Calculated properties

Compound	System	Method	Remark	Barrier height from the adsorbed reactant to the transition state [eV]	Reverse activation barrier from the separately adsorbed products [eV]
the reaction MoCl5* → MoCl4* + Cl* on Mo(110) precovered with 5.3 Cl per nm²	1.12 nm² cell	RPBE//rev-vdW-DF2	the layer rearranges into a higher form than its reference, and a lower one may exist; it may split as it lands; the barrier may be too low, as DFT didn't follow the whole path	0.36	1.30